{"compound": "gas-phase reaction Hf(NMe2)3(acac) → Hf(NMe2)2(acac) + NMe2", "system": "acac: acetylacetonato", "method": "a collision-limit estimate on r2SCAN-D4//PBE0-D3(BJ)", "remark": "not checked against measurements", "maximum possible log10 k∞ at 200 °C, k∞ in s⁻¹": -9.6, "maximum possible log10 k∞ at 300 °C, k∞ in s⁻¹": -4.4, "maximum possible log10 k∞ at 400 °C, k∞ in s⁻¹": -0.7}
{"compound": "amorphous indium-gallium oxide (1:5 In:Ga)", "system": "O atom (bonded to 2 In and 2 Ga; 2.80 Å from the defect) at interstitial H (charge +1; as a hydroxyl; nearest metals Ga at 2.5 Å, In at 2.6 Å, Ga at 2.6 Å, Ga at 2.7 Å and In at 2.8 Å)", "method": "LAK on r2SCAN geometries", "remark": "such values missed their lab check; a learned potential made the glass", "¹⁷O C_Q [MHz]": -2.47}
{"compound": "gallium nitride (GaN)", "system": "complex of a germanium-for-gallium substitution and a fluorine-for-nitrogen substitution, total spin moment of 0 μB in the +3 charge state and 1 μB in the +2 charge state", "method": "HISS", "remark": "one charge is never the lowest (negative U); the pair isn't bound at some charges; such values missed their lab check", "vertical absorption energy for exciting an electron from the defect at charge +2 to the conduction band [eV]": 3.69, "vertical transition energy for radiative hole capture, initial charge state +2 [eV]": 0.36}
{"compound": "S in place of one Ti atom 2.2 Å below the TiN(100) surface", "system": "S relaxes off the site", "method": "rev-vdW-DF2", "remark": "run without spin, though it may be magnetic; metastable, as the impurity lies over 1 eV lower away from the site", "height of the sulfur atom over the uppermost atoms of the pristine surface [angstrom]": -2.53, "Δr(S) relative to the lattice site [angstrom]": 0.93, "distance from the sulfur atom to its nearest nitrogen neighbor [angstrom]": 1.72, "distance from the sulfur atom to its nearest titanium neighbor [angstrom]": 2.28, "Bader charge on S [e]": 0.08, "largest host-lattice atomic displacement u_max [angstrom]": 0.62}
{"compound": "HZO (HfZrO4)", "space_group": "Pc", "system": "silver-for-hafnium substitution, total spin moment of 0 μB in the -1 charge state and 1 μB in the -2 charge state", "method": "HISS", "remark": "the host also self-traps holes; such values missed their lab check", "vertical transition energy for radiative hole capture, initial charge state -2 [eV]": 0.94, "E_opt (vertical), hole photoionization to the valence band from charge -1 [eV]": 3.42}
{"compound": "PF adsorbed on Si-terminated Mo5Si3(110)", "method": "rev-vdW-DF2", "shortest P–Mo bond length between adsorbate and surface [angstrom]": 2.41, "d(F–P) in the adsorbate [angstrom]": 1.66}
{"compound": "amorphous gallium-zinc oxide (1:1 Ga:Zn)", "system": "Zn atom (bonded to 4 O; 3.31 Å from the defect) at interstitial H (charge -1; as H on metal; nearest metals Zn at 1.6 Å, Ga at 2.1 Å, Ga at 2.4 Å, Zn at 3.0 Å and Zn at 3.1 Å)", "method": "r2SCAN meta-GGA", "remark": "such values missed their lab check; a learned potential made the glass; usually not the lowest form at this charge", "⁶⁷Zn quadrupolar coupling constant C_Q [MHz]": -15.6, "electric field gradient asymmetry parameter": 0.47}
{"compound": "rock salt Al0.67Sc0.33N with Zn on 8.33% of the cation sites and Si on 8.33% of the cation sites", "system": "stress-free, one quasi-random Al24Sc16Si4Zn4N48 cell", "method": "HSE06 on r2SCAN+rVV10 geometries", "remark": "this method missed its lab check", "calculated VBM–CBM gap (counting any defect levels) [eV]": 2.0}
{"compound": "palladium monosilicide (PdSi)", "space_group": "Pnma", "system": "unsupported 0.17-nm-thick nanosheet with (010) faces, made, 1 monolayer, 300 K, transport along [001]", "method": "r2SCAN meta-GGA", "remark": "not checked against measurements; as cut, the layer is separate chains rather than a bonded sheet; partly reconstructed from the ideal cut", "ballistic conductance per unit width G/W [G₀/nm]": 1.87, "ballistic Landauer conductance per cross-sectional area G/A [×10¹⁵ S/m²]": 0.842, "(G_bal/A)/(G_bal/A)_bulk": 1.84, "σ/σ_bulk in the constant relaxation time approximation with τ = τ_bulk": 0.846}
{"compound": "antipolar Pbca-HfO2 with 3.12% of the host cations replaced by aluminum and 3.12% by phosphorus", "system": "stress-free, Hf30AlPO64 SQS supercell, one configuration", "method": "r2SCAN+rVV10", "ECN(O)": 3.2, "average bond length of O [angstrom]": 2.084}
{"compound": "atomic B on the FM Ni(111) surface", "system": "B areal density 2.1 nm⁻², minimum-energy site", "method": "r2SCAN+rVV10 on rescaled rev-vdW-DF2 geometries", "remark": "the same calculation in rev-vdW-DF2 missed its lab check on pure metals", "adsorption energy of B relative to gas-phase BH3 − 3/2 H2 (negative = exothermic) [eV]": -0.40}
{"compound": "Mn replacing Co at the Σ = 9 (221)[1-10] symmetrical tilt grain boundary in C1 (fluorite) CoSi2", "system": "solute concentration per unit boundary area: 0.79 nm⁻²", "method": "RPBE", "remark": "not checked against measurements; a lower, rearranged form isn't counted", "minimum E_seg with respect to an equivalent bulk CoSi2 site (negative if bound) [eV]": -0.55}
{"compound": "amorphous HfO2 with 6.7 OH per nm²", "system": "surface Hf atom (bonded to 6 O, and to N of the adsorbate; 3.2 Å below the adsorbate-free surface's top heavy atom) beside intact adsorbed SiH3(NMe2), coverage 0.84 per nm²", "method": "r2SCAN on r2SCAN+rVV10 geometries", "remark": "one small patch, and a learned potential made the glass", "Q_Bader of Hf (ground state) [e]": 2.62, "Bader atomic charge q(Hf) in the core-hole final state, hole charge counted [e]": 2.75}
{"compound": "ZnEt2 adsorbed on hydroxylated α-Al2O3(0001), with 5.1 terminal OH and 5.1 bridging OH per nm²", "system": "undissociated, 0.73 molecules/nm²", "method": "rev-vdW-DF2//r2SCAN+rVV10", "remark": "not checked against measurements", "adsorption energy (negative if bound) [eV]": -0.50}
{"compound": "decomposition of surface-bound Si3H8 to surface-bound SiH3SiH2SiH2 and H on Si-terminated IrSi(011) (b < a < c) bearing an F precoverage of 5.1 per nm²", "system": "slab area 1.57 × 10⁻¹⁴ cm² per cell", "method": "RPBE//rev-vdW-DF2", "remark": "the clean surface's value is doubtful", "TS energy shift, covered minus clean surface, gas-referenced [eV]": 0.05}
{"compound": "tetragonal perovskite lead titanate", "system": "platinum-for-lead substitution", "method": "HSE06 hybrid DFT", "ZPL position for electron capture by a center of charge +1 [eV]": 2.89, "reorganisation energy λ for electron capture by a centre of charge +1 [eV]": 0.98, "mean phonon energy E_ph for capture of an electron by the +1 charge state [meV]": 71, "Huang–Rhys factor (lower bound) for electron capture in the +1 charge state": 13.9, "classical barrier height E_b for radiationless electron capture at defect charge +1 [eV]": 0.93, "vertical emission energy for radiative electron capture by the +1 state [eV]": 1.91}